ScAlO3 (C2/m), (100) surface, 18.5 Å film / DFT-PBEsol / EA 2.27 eV
ZrSSe (#156), two-dimensional structure, 1-layer-thick film / HSE06@PBE (remark: doubtful) / EA 4.75 eV
LaSi2NbO8 (#119), (100) surface plane, 6.9 Å slab / DFT-PBE / EA 4.64 eV
ordered Cd0.5Zn0.5Te (#8), (010) surface plane, 4.4 Å slab / DFT-PBEsol / EA 3.20 eV
Ga2SeS (P-3m1), sheet, 1 layer / DFT (LDA) (remark: doubtful) / EA 3.82 eV
KCaCO3F (P-6m2), (11-20) surface, 12.9 Å film / DFT (LDA) / EA 2.21 eV
GeHfO4 (#186), (10-10) surface plane, 5.2 Å slab / WC / EA 4.46 eV
HfSSe, neutral S-on-Se antisite in a sheet, 36-atom cell / DFT-HSE06 / EA 4.91 eV
W2MoS5Se (#8), two-dimensional structure, 2 ML / LAK (remark: doubtful) / EA 4.25 eV
beta-Li3Sb, (110) surface plane, 18.5 Å slab / DFT-PBE / EA 3.00 eV [expt.: Li3Sb (hexagonal, P63/mmc): electron affinity = 2.9 eV (n-type photocathode)]
AlB2N3 (#44), (100) surface plane, 4.1 Å slab / DFT-PBE / EA 4.26 eV
lonsdaleite (C), (10-11) surface plane, 16.4 Å film with H-terminated surfaces / DFT-r2SCAN / EA 0.44 eV
ZnPS3 (#12), two-dimensional structure, 3 ML / HSE06@PBE / EA 3.48 eV
O1-NiO2, two-dimensional structure, 3 ML / r²SCAN+rVV10 / EA 7.11 eV
ordered In0.5Al0.5Sb0.5As0.5 (#156), (11-20) surface plane, 10.9 Å slab / r²SCAN+D3(BJ)-ATM / EA 3.95 eV
CuInSSe (#9), (010) surface plane, 4.1 Å slab / DFT-PBE / EA 4.04 eV